Calculated properties

At the r2SCAN+rVV10//rev-vdW-DF2 level, *WO(CH₃)F₃ + *H → *WOF₃ + *CH₄ on W(110) (remark: the same calculation in rev-vdW-DF2 missed its lab check) shows an activation barrier from the separately adsorbed reactants of 1.35 eV.
According to HSE06 ΔSCF on r2SCAN+rVV10 geometries, an O atom (in ClMoO2; bonded to Mo; one of 2 alike) of the adsorbed product of the step Ge-H* + MoO2Cl2 → Ge-MoO2Cl* + HCl on H-covered Ge(100)-p(2×1) with all dimers doubly occupied (one H per dimer Ge) (coverage 0.78 × 10¹⁴ cm⁻²) (remark: not checked against measurements; the product may have lower forms; less sure, as electrons probably drifted into a level that the hole pulls down) has a core-level O 1s binding-energy shift (relative to O bonded to Mo in gaseous MoO2Cl2) of -3.38 eV.
At the LDA level, wurtzite-structure AlN containing 8.33 at.% magnesium and 8.33 at.% titanium relative to total cations ((0001) film, ε_xx = ε_yy = -1%, single SQS cell (Al₄₀Mg₄Ti₄N₄₈), single ferroelectric domain) (remark: the same calculation in r2SCAN+rVV10 missed its lab check) shows a piezoelectric constant d33,f of a clamped film (along its normal) of 5.42 pm/V.
At the DLPNO-CCSD(T)/CBS//B3LYP-D4 plus ωB97M-V/SMD solvation level, the aqueous cleavage of the Si-C bond of Si(OH)3-CH3 (a cluster model of a low-k organosilicate) by HF with H3O⁺ (3 further explicit waters, etchant at 1 mol/L, its parts already together, associative path) (remark: this method missed its lab check) shows a Gibbs energy of the reactant complex relative to the separated reactants (25 °C) of 25.0 kJ/mol, a Gibbs energy of the first transition state relative to the separated reactants (Si-F forms and 3 H transfers, 25 °C) of 73.1 kJ/mol, a Gibbs energy of the intermediate relative to the separated reactants (adduct, 25 °C) of 17.1 kJ/mol, a Gibbs energy of the second transition state relative to the separated reactants (Si-C breaks and 2 H transfers, 25 °C) of 165.7 kJ/mol and a Gibbs energy of the product complex relative to the separated reactants (25 °C) of -94.6 kJ/mol.